{"formula": "MgTi₄S₈ (magnesium titanium sulfide)", "sg": "R3̄m, #166", "xc": "DFT-r2SCAN", "density of states within about 0.4 eV of the Fermi level [states/eV per atom]": 0.497}
{"formula": "Fe2P-type Pd₂Ge", "case": "Al-on-Pd substitution (4-fold site), Al doping level: 8.33%", "xc": "DFT (LDA)", "density of states within about 0.4 eV of the Fermi level [states/eV per atom]": 0.296}
{"formula": "CaMgY2Au4", "sg": "R-3m", "case": "Cd substituting for Ca, 1 in 4", "xc": "DFT-r2SCAN", "density of states within about 0.4 eV of the Fermi level [states/eV per atom]": 0.507}
{"formula": "L12 TiRh₃", "case": "Mo-on-Rh substitution, on 1 of 24 sublattice sites", "xc": "DFT-r2SCAN", "density of states within about 0.4 eV of the Fermi level [states/eV per atom]": 0.781}
{"formula": "Pd₅CuAs (palladium copper arsenide)", "sg": "P4/mmm, #123", "xc": "r2SCAN-L", "density of states within about 0.4 eV of the Fermi level [states/eV per atom]": 0.610}
{"formula": "Ti₄AgC₃ (titanium silver carbide)", "sg": "P6₃/mmc, #194", "case": "Au-on-Ag substitution, Au doping level: 25%", "xc": "DFT-PBEsol", "density of states within about 0.4 eV of the Fermi level [states/eV per atom]": 0.453}
{"formula": "Ca-Pt-Au-Al compound CaPtAuAl₂", "sg": "P4/nmm, #129", "case": "neutral N interstitial, 30-atom simulation cell", "xc": "HSEsol", "density of states within about 0.4 eV of the Fermi level [states/eV per atom]": 0.373}
{"formula": "Sc-Zn-Ga compound Sc₃Zn₇Ga₂", "sg": "C2/m, #12", "xc": "DFT (LDA)", "density of states within about 0.4 eV of the Fermi level [states/eV per atom]": 0.628}
{"formula": "Ti-Cu-Al compound Ti₅CuAl₄", "sg": "P4/mmm, #123", "case": "neutral vacant Al site (site 1 of 2), 40-atom simulation cell", "xc": "GAM", "density of states within about 0.4 eV of the Fermi level [states/eV per atom]": 0.985}
{"formula": "HfW₂MoSi₈ (hafnium tungsten molybdenum silicide)", "sg": "Fmmm, #69", "xc": "DFT-HSE06", "density of states within about 0.4 eV of the Fermi level [states/eV per atom]": 0.227}
{"formula": "Mg14GaSn", "sg": "P4/mmm", "case": "neutral Mg vacancy (site 1 of 5), 32-atom cell", "xc": "r2SCAN-L", "density of states within about 0.4 eV of the Fermi level [states/eV per atom]": 0.394}
{"formula": "Ca₃Al₂Si₂ (calcium aluminum silicide)", "sg": "C2/m, #12", "case": "Zn-on-Al substitution, on 1 of 10 sublattice sites", "xc": "DFT-HSE06", "density of states within about 0.4 eV of the Fermi level [states/eV per atom]": 0.226}